Crystal	Symmetry	Theory	Remark	Result
InGaB3As5	Cm	r2SCAN	-	hole eff. mass (directional harmonic avg.) 0.262 m_0; highest Gamma-point phonon wavenumber of the calculated cell 606.5 cm-1; mixing enthalpy with respect to Imm2 InGa4As5 and Imm2 InB4As5 65.36 meV/atom
SrMgAlNbO6	F-43m	HLE17	doubtful	hole eff. mass (directional harmonic avg.) 1.411 m_0
In2S2Te	I4_1md	LDA	-	hole eff. mass (directional harmonic avg.) 2.058 m_0
Ag2ZnGeS4	I-42m	PBEsol	-	hole eff. mass (directional harmonic avg.) 0.242 m_0; G_Hill 21.83 GPa; VRH-averaged elastic modulus E 59.34 GPa; C11 82.78 GPa; C12 59.16 GPa; C13 62.78 GPa
YSc2GaN4	Pmmm	r2SCAN	-	hole eff. mass (directional harmonic avg.) 0.410 m_0
Ag2InAlS2Se2	P1	r2SCAN+SOC	-	hole eff. mass (directional harmonic avg.) 0.489 m_0
Ga4TeSe2S	Cm	rVV10	-	hole eff. mass (directional harmonic avg.) 0.274 m_0; G_Hill 17.08 GPa; VRH-averaged elastic modulus E 42.97 GPa; highest Gamma-point phonon wavenumber of the calculated cell 290.9 cm-1; νH 0.258
BaNb2O6 (barium metaniobate)	C2/m	PBEsol	doubtful	hole eff. mass (directional harmonic avg.) 1.331 m_0
Lu2Si2Se7	C2/m	PBEsol	-	hole eff. mass (directional harmonic avg.) 0.393 m_0; G_Hill 20.44 GPa; VRH-averaged elastic modulus E 53.43 GPa; νH 0.307; isotropic aggregate VP 3.680 km/s
Ba2MgAs2	Cmc2_1	AK13	-	hole eff. mass (directional harmonic avg.) 0.680 m_0
CaIn2Te4	Cccm	LDA	-	hole eff. mass (directional harmonic avg.) 0.376 m_0
Hg5Se2Te3	I-4m2	MVS	-	hole eff. mass (directional harmonic avg.) 0.158 m_0